{"compound": "Ge4SeS3", "space_group": "P-1", "system": "Ru on Ge's site, an ordered alloy, on the 2i site with 3 S neighbours at a mean 2.44 Å", "method": "r2SCAN+rVV10", "remark": "this charge state isn't settled", "Ru–S nearest-neighbour bond length for charge -2 [Å]": 2.35, "off-centre displacement of the Ru atom at charge -2 [Å]": 0.95}
{"compound": "reaction Ni(CH2CHCH2)(Cp)* → Ni(CH2CCH2)(Cp)* + H* on Ni-terminated δ-Ni2Si(100) (axes b < a < c) precovered with 2.9 N(CH3)2 per nm²", "system": "supercell area of 1.05 nm²", "method": "optB88-vdW//rev-vdW-DF2", "remark": "the same calculation in rev-vdW-DF2 missed its lab check on clean surfaces' barriers; the layer rearranges into a higher form than its reference, and a lower one may exist; it binds differently on the clean surface", "ΔETS relative to the clean surface (gas-phase reference for both) [eV]": 1.45}
{"compound": "(101) face of α-cristobalite (SiO2) bearing 4.9 single silanols (≡Si–OH) per square nanometre", "system": "reaction O-AlH2(NEtMe2)* + NH3 → O-AlH(NH2)(NEtMe2)* + H2 (co-reactant's ligand exchange; following O-H* + AlH3(NEtMe2) → O-AlH2(NEtMe2)* + H2; the grafted Al is bonded to one O of the surface), cell area 1.63 nm²", "method": "r2SCAN+rVV10", "slab HOMO energy vs. vacuum before reaction [eV]": -6.57, "lowest unoccupied eigenvalue of the slab prior to the step (E_vac = 0) [eV]": -0.93, "Δμ⊥ per cell (TS minus unreacted surface, positive toward vacuum) [e Å]": 0.26}
{"compound": "amorphous In-Ga-Zn oxide (In:Ga:Zn = 3:2:1)", "system": "O atom (bonded to 2 In and 1 Ga at 1.88 to 2.15 Å), defect-free, quenched sample 5", "method": "r2SCAN with semicore states", "remark": "such values missed their lab check; a learned potential made the glass", "¹⁷O quadrupole coupling constant (C_Q) [MHz]": 5.62}